DFT results

formula	case	method	result
[Ta(OH)3(H2O)3]²⁺ in aqueous solution	distorted octahedral coordination, spin singlet	ωB97M-V/SMD//B3LYP-D4 with no outer waters	highest occupied molecular orbital (HOMO) energy -12.051 eV; LUMO eigenvalue (state may have diffuse character) 0.318 eV; continuum-model energy of solvation -1022.1 kJ/mol; magnitude of the dipole moment with the center of mass as origin 14.50 D
[Ce(NO3)(H2O)8]²⁺ in aqueous solution	capped square antiprismatic, doublet, ligand bound by 1 O; ligand, in any protonation state: nitrate	ωB97M-V/SMD//B3LYP-D4 with no outer waters	highest occupied molecular orbital (HOMO) energy -9.300 eV; LUMO eigenvalue (state may have diffuse character) 0.245 eV; continuum-model energy of solvation -1065.0 kJ/mol; magnitude of the dipole moment with the center of mass as origin 27.06 D
[Ni(C3H3NS)(H2O)5]²⁺ in aqueous solution	octahedral, triplet, ligand bound by 1 ring N; ligand, in any protonation state: thiazole	ωB97M-V/SMD//B3LYP-D4 with no outer waters	highest occupied molecular orbital (HOMO) energy -9.854 eV; LUMO eigenvalue (state may have diffuse character) 0.407 eV; continuum-model energy of solvation -834.8 kJ/mol; magnitude of the dipole moment with the center of mass as origin 9.97 D
[PtCl4(OH)2]²⁻ anion in water	octahedrally coordinated, singlet spin state	ωB97M-V/SMD//B3LYP-D4 with no outer waters	highest occupied molecular orbital (HOMO) energy -9.504 eV; LUMO eigenvalue (state may have diffuse character) -0.540 eV; continuum-model energy of solvation -746.1 kJ/mol; magnitude of the dipole moment with the center of mass as origin 1.76 D
aqueous [Fe(SO3)(H2O)5]⁺	octahedral, sextet, ligand bound by 1 O; ligand, in any protonation state: sulfite	ωB97M-V/SMD//B3LYP-D4 with no outer waters	highest occupied molecular orbital (HOMO) energy -9.383 eV; LUMO eigenvalue (state may have diffuse character) -1.610 eV; continuum-model energy of solvation -480.7 kJ/mol; magnitude of the dipole moment with the center of mass as origin 25.08 D
[LaF5]²⁻ anion in water	TBP geometry, singlet	ωB97M-V/SMD//B3LYP-D4 with no outer waters	highest occupied molecular orbital (HOMO) energy -11.024 eV; LUMO eigenvalue (state may have diffuse character) 0.728 eV; continuum-model energy of solvation -837.3 kJ/mol; magnitude of the dipole moment with the center of mass as origin 0.22 D
neutral complex [Hf(NO3)(OH)3(H2O)3] in water	capped octahedral, singlet, ligand bound by 1 O; ligand, in any protonation state: nitrate	ωB97M-V/SMD//B3LYP-D4 with no outer waters	highest occupied molecular orbital (HOMO) energy -10.625 eV; LUMO eigenvalue (state may have diffuse character) 0.596 eV; continuum-model energy of solvation -183.4 kJ/mol; total dipole μ_tot 9.92 D
neutral complex [SeO(OH)2] in water	singlet, trigonal-pyramidal structure	ωB97M-V/SMD//B3LYP-D4 with no outer waters	highest occupied molecular orbital (HOMO) energy -10.622 eV; LUMO eigenvalue (state may have diffuse character) 0.852 eV; continuum-model energy of solvation -85.9 kJ/mol; total dipole μ_tot 5.19 D
neutral complex [ReOF5(H2O)] in water	pentagonal bipyramidal, S = 0	ωB97M-V/SMD//B3LYP-D4 with no outer waters	highest occupied molecular orbital (HOMO) energy -13.337 eV; LUMO eigenvalue (state may have diffuse character) -2.345 eV; continuum-model energy of solvation -75.4 kJ/mol; total dipole μ_tot 9.02 D
aqueous [SnCl5(H2O)]⁻	octahedral, singlet	ωB97M-V/SMD//B3LYP-D4 with no outer waters	highest occupied molecular orbital (HOMO) energy -10.043 eV; LUMO eigenvalue (state may have diffuse character) -0.713 eV; continuum-model energy of solvation -220.1 kJ/mol; magnitude of the dipole moment with the center of mass as origin 7.52 D
aqueous [Ru(C3H6NO3)(H2O)4]²⁺	octahedral, doublet, ligand bound by 1 amine N and 1 carboxyl O, protonated at alcohol O; ligand, in any protonation state: L-serinate	ωB97M-V/SMD//B3LYP-D4 with no outer waters	highest occupied molecular orbital (HOMO) energy -9.999 eV; LUMO eigenvalue (state may have diffuse character) -1.274 eV; continuum-model energy of solvation -973.8 kJ/mol; magnitude of the dipole moment with the center of mass as origin 17.92 D
aqueous [Cd(C3H4N2)(OH)(H2O)4]⁺	octahedral, singlet, ligand bound by 1 ring N, protonated at ring N; ligand, in any protonation state: imidazole	ωB97M-V/SMD//B3LYP-D4 with no outer waters	highest occupied molecular orbital (HOMO) energy -9.310 eV; LUMO eigenvalue (state may have diffuse character) 0.491 eV; continuum-model energy of solvation -332.7 kJ/mol; magnitude of the dipole moment with the center of mass as origin 10.22 D